Computed values

LaCN₂F, thin (110)-oriented layer, about 13 Å thick (on the ordered crystal's own axes), with Cl for the outermost F by vdW-DF3-opt2 => IP 6.4 eV